Simulation summary

AlClI3* → AlI3* + Cl* on Al/Cu-terminated θ-CuAl2(101)
functional: harmonic transition-state theory on RPBE//rev-vdW-DF2
remark: the path may rise further; only an estimate, as no saddle converged; further bonds break past the saddle
log10 of the forward rate constant in s⁻¹ at 200 °C: 8.6
log10 of the forward rate constant in s⁻¹ at 300 °C: 9.3
log10 of the forward rate constant in s⁻¹ at 400 °C: 9.8
log10 kb (s⁻¹ per site, unit coverages) at 300 °C: 3.6

the reaction Sc(Me-amd)Cp2* → Sc(CH3NC(CH3)NCH2)Cp2* + H* on Al/Sc-terminated Al3Sc(111) precovered with 10.3 Sc per nm², 2.03 nm² cell, Me-amd: N,N'-dimethylacetamidinate
functional: harmonic transition-state theory on RPBE//rev-vdW-DF2
remark: the program warned about an electronic state; an adsorbate's ring lies on the surface, and has nearly left its metal; an adsorbed state may be short-lived; it may split as it lands; may be too fast, as any rise to the separated fragments isn't counted; further bonds break past the saddle
log10 of the forward rate constant in s⁻¹ at 200 °C: 12.0
log10 of the forward rate constant in s⁻¹ at 300 °C: 12.2
log10 of the forward rate constant in s⁻¹ at 400 °C: 12.3